Calculated properties

With BEEF-vdW, we obtain for TiVMn2S8 [P-1] a density of states within about 0.4 eV of the Fermi level of 0.443 states/eV per atom, a spin polarisation near the Fermi level of 28.01 % and a largest spin moment on one atom of 2.940 μB.

Calculations on a neutral rubidium-site vacancy (V(Rb)) in Rb2Cd2OSe2 [C2/m, monoclinic] (28-atom cell, from the pure elements) with vdW-DF-cx (remark: doubtful: it includes the strain energy of another functional's geometry) yield a formation energy of 3.84 eV.

With DFT-LDA, we obtain for a tellurium dopant on a bromine site (Te(Br)) in AuSe6Br2 [P-1, triclinic] (1 in 6) a density of states within about 0.4 eV of the Fermi level of 0.310 states/eV per atom.

With BEEF-vdW, we obtain for a neutral yttrium-site vacancy (V(Y)) (next to 12 Ni and 4 Y) in Y3HfNi8 [R3m, rhombohedral] (36-atom cell, from the pure elements) (remark: doubtful: it includes the strain energy of another functional's geometry) a formation energy of -0.24 eV.

With r²SCAN, we obtain for SrCaMg4O6 [C2, monoclinic] an electron effective mass of 0.36 electron masses.

With GGA-PBEsol, we obtain for Ba2CaS3 [Immm, orthorhombic] a volume of 28.6 Å³ per atom.

Calculations on a sheet of Mg2BrI3 [Pm] (1 layer) with HSE06+D3 yield a computed band gap of 4.64 eV.

With r²SCAN, we obtain for a strontium dopant on a cadmium site (Sr(Cd)) in rock-salt CdSe (1 in 16) a lattice constant a of 5.724 Å, a mean distance from the doped site to its 6 nearest neighbours of 3.000 Å and a change in volume per atom of 2.068 %.

With r²SCAN, we obtain for In substituting for Sn (next to 4 S and 2 Te) in Sn3PtS6Te2 [Cm] (1 in 12) a substitution energy of -0.11 eV.

With rev-vdW-DF2, we obtain for a zinc dopant on a copper site (Zn(Cu)) in RuCu3Al8 [Pm-3m, cubic] (1 in 6) a density of states within about 0.4 eV of the Fermi level of 0.405 states/eV per atom.

With HSE, we obtain for YBiO3 [R-3, rhombohedral] a formation energy of -2.42 eV per atom.

With r²SCAN, we obtain for the (010) surface of W3Ag [Immm] (8.8 Å film) a mean distance to the nearest neighbour of 2.661 Å, a distance between the film's outermost nuclei of 7.191 Å and a shortest distance between two atoms of 2.583 Å.

With HSE06+D3(BJ), we obtain for a phosphorus dopant on a selenium site (P(Se)) (site 5 of 5) in Ga8Te3Se5 [P3m1, trigonal] (6.67% P) a computed widest gap near the Fermi level of 0.376 eV and a computed gap between filled and empty levels of 0.000 eV.

With PET-OMat-S+D3(BJ) (machine-learned potential), we obtain for the (100) facet of In2Ga2AlSb5 [I-4m2, tetragonal] (6.7 Å film) a surface energy of 0.63 J/m².

With GGA-PBEsol, we obtain for the (110) facet of Y3Te2Se [I4/mmm, tetragonal] (11.8 Å film) a surface energy of 0.42 J/m².

With GGA-PBEsol, we obtain for Sr2CuCrO3S [P4/nmm, tetragonal] a magnetic moment of 0.38 μB per atom.